Computed values

the intermediate in the aqueous cleavage of the Si-N bond of SiF3-N(SiH3)2 (a cluster model of silicon nitride) by OH⁻, no further explicit waters, etchant at 1 mol/L, associative path; at this point: adduct by B3LYP-D4/C-PCM => length of the Si–N bond to the leaving group 1.751 Å, new-bond length d(Si–O) 1.673 Å, entering group–reaction centre–leaving group bond angle 124 degrees
the fourth intermediate in the aqueous cleavage of the Si-N bond of Si(CH3)(NH2)2-NHSiH3 (a cluster model of SiCN) by water (helped by NH3), 3 further explicit waters, etchant at 1 mol/L, associative path; at this point: adduct by B3LYP-D4/C-PCM => length of the Si–N bond to the leaving group 2.045 Å, new-bond length d(Si–O) 1.612 Å, entering group–reaction centre–leaving group bond angle 91 degrees
second transition state in Si-N bond breaking of SiF₃-N(CH₃)SiH₃ (a SiCN cluster) by H₃O⁺-driven acid hydrolysis in water, 3 further explicit waters, etchant at 1 mol/L, associative path; at this point: H transfer by B3LYP-D4/C-PCM => length of the Si–N bond to the leaving group 1.779 Å, absolute value of the imaginary frequency 934 cm^-1
first intermediate in the aqueous cleavage of the Si-N bond of SiF2-NH in the ring SiF2NH(SiH2NH)2 (a cluster model of silicon nitride) by water (helped by H3PO4), 3 further explicit waters, etchant at 1 mol/L, associative path; at this point: adduct by B3LYP-D4/C-PCM => length of the Si–N bond to the leaving group 1.738 Å, new-bond length d(Si–O) 1.929 Å, entering group–reaction centre–leaving group bond angle 85 degrees
the first transition state in the aqueous cleavage of the Si-N bond of SiF3-NHSiF3 (a cluster model of silicon nitride) by HF, 3 further explicit waters, etchant at 1 mol/L, associative path; at this point: Si-F forms and 2 H transfers by B3LYP-D4/C-PCM => length of the Si–N bond to the leaving group 1.690 Å, absolute value of the imaginary frequency 63 cm^-1, d(Si–F) of the forming bond 2.433 Å, attack angle relative to the bond to the leaving group 80 degrees
fourth transition state in the aqueous cleavage of the Si-N bond of Si(NH2)2(OH)-NHSiH3 (a cluster model of silicon nitride) by acid hydrolysis with H3O⁺, 4 further explicit waters, etchant at 1 mol/L, associative path; at this point: Si-O forms by B3LYP-D4/C-PCM => length of the Si–N bond to the leaving group 1.773 Å, absolute value of the imaginary frequency 86 cm^-1, d(Si–O) of the forming bond 2.649 Å, attack angle relative to the bond to the leaving group 77 degrees
TS2 for cleavage of the Si–N bond of SiF₃–N(SiH₃)₂ (silicon nitride cluster model) by aqueous H₃PO₄, no further explicit waters, etchant at 1 mol/L, associative path; at this point: H transfer by B3LYP-D4/C-PCM => length of the Si–N bond to the leaving group 1.794 Å, absolute value of the imaginary frequency 892 cm^-1
first intermediate in the cleavage of the Si–N bond of the SiCN cluster model SiF₃-NHCH₃ by OH⁻ in water, 3 further explicit waters, etchant at 1 mol/L, associative path; at this point: adduct by B3LYP-D4/C-PCM => length of the Si–N bond to the leaving group 1.698 Å, new-bond length d(Si–O) 1.858 Å, entering group–reaction centre–leaving group bond angle 91 degrees
INT1 for F⁻-mediated Si–N bond cleavage in SiF₃–N(CH₃)₂ (SiCN cluster model) in water, 3 further explicit waters, etchant at 1 mol/L, associative path; at this point: adduct by B3LYP-D4/C-PCM => length of the Si–N bond to the leaving group 1.744 Å
sixth intermediate in the aqueous cleavage of the Si-N bond of Si(NH2)2-NH in the ring Si(NH2)2NH(SiH2NH) (a cluster model of silicon nitride) by water (helped by H3PO4), 3 further explicit waters, etchant at 1 mol/L, associative path; at this point: adduct by B3LYP-D4/C-PCM => length of the Si–N bond to the leaving group 2.163 Å, new-bond length d(Si–O) 1.655 Å, entering group–reaction centre–leaving group bond angle 91 degrees
INT1 for F⁻-mediated Si–N bond cleavage in SiF₃–NHSi(CH₃)₃ (SiCN cluster model) in water, 3 further explicit waters, etchant at 1 mol/L, associative path; at this point: adduct by B3LYP-D4/C-PCM => length of the Si–N bond to the leaving group 1.724 Å
first intermediate in the aqueous cleavage of the Si-N bond of Si(OSiH3)(NH2)2-NHSiH3 (a cluster model of silicon oxynitride) by F⁻ with NH4⁺, 3 further explicit waters, etchant at 1 mol/L, its parts already together, associative path; at this point: adduct by B3LYP-D4/C-PCM => length of the Si–N bond to the leaving group 1.743 Å, new-bond length d(Si–F) 1.792 Å, entering group–reaction centre–leaving group bond angle 91 degrees
TS2 for cleavage of the Si–N bond of Si(OH)₃–NHSiH₃ (silicon nitride cluster model) by aqueous HF, 1 further explicit water, etchant at 1 mol/L, associative path; at this point: Si-N breaks by B3LYP-D4/C-PCM => length of the Si–N bond to the leaving group 2.734 Å, absolute value of the imaginary frequency 73 cm^-1
gas-phase reaction SiF(NH₂)₃ + NH₃ → Si(NH₂)₄ + HF by ωB97X-D3(BJ) => new Si–N bond length in the first product 1.72 Å, Mayer bond index for the Si-N bond formed in the first product 1.18, Hirshfeld partial charge on the Si atom of the first product 0.46 e, H–F internuclear separation for the new bond in the second-listed product 0.93 Å, MBO of the newly formed H–F bond in product 2 0.97
reaction intermediate of Si-N bond cleavage by HF₂⁻ ions in water for Si(NH₂)₃-NH₂, a molecular cluster model of silicon nitride, 1 further explicit water, etchant at 1 mol/L, associative path; at this point: adduct by B3LYP-D4/C-PCM => length of the Si–N bond to the leaving group 2.002 Å, new-bond length d(Si–F) 1.732 Å, entering group–reaction centre–leaving group bond angle 179 degrees
fourth transition state in the aqueous cleavage of the Si-N bond of Si(OSi(OH)3)(OH)2-NHSiH3 (a cluster model of nitride with silica on it) by F⁻ with NH4⁺, 3 further explicit waters, etchant at 1 mol/L, its parts already together, associative path; at this point: Si-N breaks by B3LYP-D4/C-PCM => length of the Si–N bond to the leaving group 2.322 Å, absolute value of the imaginary frequency 143 cm^-1
second transition state for NH₃-assisted hydrolysis of the Si–N bond in the silicon nitride cluster model Si(NHSiH₃)₂(NH₂)-NH₂ in aqueous solution, 3 further explicit waters, etchant at 1 mol/L, associative path; at this point: 2 H transfers by B3LYP-D4/C-PCM => length of the Si–N bond to the leaving group 1.904 Å, absolute value of the imaginary frequency 824 cm^-1
Int-2 in the acidic hydrolytic breaking of the silicon–nitrogen bond of Si(OH)₃–NHSiH₃ (cluster model for silicon nitride) with aqueous H₃O⁺, 4 further explicit waters, etchant at 1 mol/L, associative path; at this point: adduct by B3LYP-D4/C-PCM => length of the Si–N bond to the leaving group 2.041 Å
intermediate in the aqueous cleavage of the Si-N bond of Si(NHSiH3)(NH2)2-NH2 (a cluster model of silicon nitride) by F⁻ with NH4⁺, 3 further explicit waters, etchant at 1 mol/L, its parts already together, associative path; at this point: adduct by B3LYP-D4/C-PCM => length of the Si–N bond to the leaving group 1.999 Å, new-bond length d(Si–F) 1.728 Å, entering group–reaction centre–leaving group bond angle 179 degrees
first saddle point for aqueous HF/H₃PO₄ cleavage of the Si-N bond of Si(NHSiH₃)₂(NH₂)-NH₂, a cluster model of SiN_x, with HF as the etchant, 3 further explicit waters, etchant at 1 mol/L, its parts already together, associative path; at this point: Si-F forms by B3LYP-D4/C-PCM => length of the Si–N bond to the leaving group 1.814 Å, absolute value of the imaginary frequency 34 cm^-1, d(Si–F) of the forming bond 2.665 Å, attack angle relative to the bond to the leaving group 72 degrees
the third intermediate in the aqueous cleavage of the Si-N bond of Si(OH)3-NHSiH3 (a cluster model of silicon nitride) by water, 4 further explicit waters, in pure water, associative path; at this point: adduct by B3LYP-D4/C-PCM => length of the Si–N bond to the leaving group 2.031 Å
intermediate no. 3 in the aqueous reaction of the HF₂⁻ anion that cleaves the Si-N bond of SiF₃-N(SiH₃)₂, a silicon-nitride cluster model, 6 further explicit waters, etchant at 1 mol/L, associative path; at this point: adduct by B3LYP-D4/C-PCM => length of the Si–N bond to the leaving group 1.987 Å
first transition state (TS1) of aqueous Si–N bond cleavage by H2O, assisted by H₃PO₄, in the SiF₃-NHSi(NH₂)₃ cluster model of silicon nitride, 3 further explicit waters, etchant at 1 mol/L, associative path; at this point: Si-O forms by B3LYP-D4/C-PCM => length of the Si–N bond to the leaving group 1.674 Å, absolute value of the imaginary frequency 80 cm^-1, d(Si–O) of the forming bond 3.153 Å, attack angle relative to the bond to the leaving group 83 degrees
third transition state in the aqueous cleavage of the Si-N bond of Si(NH2)(OH)2-NHSiH3 (a cluster model of silicon nitride) by OH⁻ with N(CH3)4⁺, 3 further explicit waters, etchant at 1 mol/L, its parts already together, associative path; at this point: Si-N breaks and 2 H transfers by B3LYP-D4/C-PCM => length of the Si–N bond to the leaving group 1.968 Å, absolute value of the imaginary frequency 1034 cm^-1
transition state 4 for H₃PO₄-mediated Si-N bond scission in Si(NH₂)₂(OH)-NHSiH₃, a cluster model of SiN_x, in aqueous solution, 2 further explicit waters, etchant at 1 mol/L, associative path; at this point: Si-N breaks by B3LYP-D4/C-PCM => length of the Si–N bond to the leaving group 3.279 Å, absolute value of the imaginary frequency 60 cm^-1
the reactant complex of the gas-phase ligand exchange Sc(N(CH3)2)3 + SiH2Cl2 → Sc(N(CH3)2)2Cl + SiH2ClN(CH3)2, singlet by ωB97X-D3(BJ) => r(Si–N) for the bond made in the reaction 1.84 Å, silicon-nitrogen bond order from Mayer analysis for the bond that the reaction forms 0.81
first intermediate in the aqueous cleavage of the Si-N bond of Si(OH)2F-NHSiH3 (a cluster model of silicon nitride) by HO2⁻ (keeping its O-O bond), 3 further explicit waters, etchant at 1 mol/L, associative path; at this point: adduct by B3LYP-D4/C-PCM => length of the Si–N bond to the leaving group 1.736 Å
reaction intermediate of Si-N bond cleavage by H₂PO₄⁻ ions in water for Si(NHSiH₃)(OH)₂-NHSiH₃, a molecular cluster model of silicon nitride, 3 further explicit waters, etchant at 1 mol/L, associative path; at this point: adduct by B3LYP-D4/C-PCM => length of the Si–N bond to the leaving group 2.056 Å